When the reaction O-H* + Hf(MeCp)2Me2 → O-Hf(MeCp)Me2* + MeCpH (Hf(MeCp)2Me2 = dimethylbis(methylcyclopentadienyl)hafnium) at a full inhibitor layer of acetylacetone (enol) (bound by Hacac + OH* → C5H7O2* + H2O; 3.3 per nm²), less one molecule per cell, on amorphous HfO2 with 6.7 OH/nm² (surface cell area 1.19 nm², p = 10 Pa) is calculated with transition-state theory on r2SCAN+rVV10 (remark: not checked against measurements; from a constrained structure, not a true saddle; one patch of a glass that a learned potential made; the final products' energy is unknown; with estimated vibrations), the base-10 logarithm of the per-site net rate in s⁻¹ at 150 °C, assuming no competing reactions is -40.7, the base-10 logarithm of the per-site net rate in s⁻¹ at 250 °C, assuming no competing reactions is -33.4 and the base-10 logarithm of the per-site net rate in s⁻¹ at 350 °C, assuming no competing reactions is -28.5.
When the reaction O-[C5H13O2Si]* + HfCl4 → O-HfCl3* + [C5H13O2Si]Cl at a full inhibitor layer of trimethoxy(propyl)silane (bound by Si(nPr)(OMe)3 + H* → SiC5H13O2* + CH4O; 2.0 per nm²), less one molecule per cell, on amorphous WO3, OH coverage 4.1 nm⁻² (native WOx model) (1.46 nm² of surface per supercell) is calculated with r2SCAN+rVV10 (remark: not checked against measurements; one patch of a glass that a learned potential made; the by-product is still bonded), the ΔE (separated reactants → intermediate with by-product still attached) is 0.68 eV.
We ran transition-state theory on rev-vdW-DF2//r2SCAN+rVV10 on the reaction O-H* + Zr(NMe2)4 → O-Zr(NMe2)3* + HNMe2 (Zr(NMe2)4 = tetrakis(dimethylamido)zirconium) at a full inhibitor layer of butanethiol (bound by BuSH + OH* → C4H9S* + H2O; 3.0 per nm²) on hydroxylated monoclinic ZrO2(-111), with 4.5 bridging OH per nm² (1.33 nm² cell, gas at 10 Pa) (remark: not checked against measurements; an unconfirmed saddle; other bonds change too; the true top may be higher; with estimated vibrations) and found that its base-10 logarithm of the per-site net rate in s⁻¹ at 150 °C, assuming no competing reactions is -3.1, its base-10 logarithm of the per-site net rate in s⁻¹ at 250 °C, assuming no competing reactions is -4.0 and its base-10 logarithm of the per-site net rate in s⁻¹ at 350 °C, assuming no competing reactions is -4.5.
When the reaction Mo(cht)(CO)3 → C10H7MoO3* + H* (by C-H scission, on the surface's metal atoms; Mo(cht)(CO)3 = tricarbonyl(cycloheptatriene)molybdenum) at a full inhibitor layer of aniline (bound by aniline → C6H6N* + ½ H2; 4.5 per nm²) on bare TiN(100) (1.78 nm² cell, gas at 10 Pa) is calculated with transition-state theory on rev-vdW-DF2//r2SCAN+rVV10 (remark: not checked against measurements; from a constrained structure, not a true saddle; other bonds change too; with estimated vibrations), the Arrhenius activation energy at 250 °C, relative to the adsorbed state is 4.62 eV, the log10 of the forward rate constant from the adsorbed state (s⁻¹) at 250 °C is -33.7 and the log10 of the reaction probability per surface collision at 250 °C is -48.5.
We ran transition-state theory on rev-vdW-DF2//r2SCAN+rVV10 on the reaction Ru(tmm)(CO)3 → Ru(tmm)(CO)2* + CO* (Ru(tmm)(CO)3 = tricarbonyl(trimethylenemethane)ruthenium) at a full inhibitor layer of (dimethylamino)dimethyl(octyl)silane (bound by SiMe2(nOct)(NMe2) → SiC12H28N* + ½ H2; 1.3 per nm²) on bare Cu(111) (1.48 nm² cell, gas at 10 Pa) (remark: not checked against measurements; from a constrained structure, not a true saddle; the inhibitors move aside, over an unknown barrier; the product can fall back, so it assumes a further step that takes 1 s; the top may be a constrained point on the way into the layer; with estimated vibrations) and found that its base-10 logarithm of the per-site net rate in s⁻¹ at 150 °C, assuming no competing reactions is -10.3, its base-10 logarithm of the per-site net rate in s⁻¹ at 250 °C, assuming no competing reactions is -9.1 and its base-10 logarithm of the per-site net rate in s⁻¹ at 350 °C, assuming no competing reactions is -9.6.
When the reaction SiH3(NiPr2) → SiH2(NiPr2)* + H* (SiH3(NiPr2) = (diisopropylamino)silane) at a full inhibitor layer of aniline (bound by aniline → C6H6N* + ½ H2; 2.7 per nm²) on clean tungsten (110) surface (1.48 nm² of surface per supercell) is calculated with r2SCAN+rVV10 (remark: an unconfirmed saddle), the Bader atomic charge of the Si atom taking part in the reaction, at the transition state is 1.82 e and the Bader atomic charge of the H atom taking part in the reaction, at the transition state is -0.54 e.
When the reaction HfCp2Cl2 → Hf(C5H5)Cl2* + C5H5* (HfCp2Cl2 = dichlorobis(cyclopentadienyl)hafnium) on bare cubic-phase TaN(100) with a distortion (surface cell area 1.54 nm², p = 10 Pa) is calculated with transition-state theory on r2SCAN+rVV10 (remark: this method missed its lab check on sticking probabilities; a higher saddle may lie on the way; a structure isn't fully relaxed; its electronic state is in doubt; the ideal slab's distortion is peculiar to this cell; the saddle covers only part of the step; with estimated vibrations), the lg(A/s⁻¹) for the forward reaction of the adsorbed reactant, T = 250 °C is 13.0 and the log10 of the forward rate constant from the adsorbed state (s⁻¹) at 250 °C is 8.2.
When the reaction Ru(acac)3 → Ru(acac)2* + acac* (Ru(acac)3 = tris(acetylacetonato)ruthenium) at a full inhibitor layer of aniline (bound by aniline → C6H6N* + ½ H2; 1.9 per nm²), less one molecule per cell, on clean ruthenium (0001) surface (surface cell area 1.57 nm², p = 10 Pa) is calculated with transition-state theory on optB88-vdW//r2SCAN+rVV10 (remark: not checked against measurements; its electronic state is in doubt; the product can fall back, so it assumes a further step that takes 1 s; with estimated vibrations), the base-10 logarithm of the per-site net rate in s⁻¹ at 150 °C, assuming no competing reactions is -5.8, the base-10 logarithm of the per-site net rate in s⁻¹ at 250 °C, assuming no competing reactions is -4.3 and the base-10 logarithm of the per-site net rate in s⁻¹ at 350 °C, assuming no competing reactions is -3.3.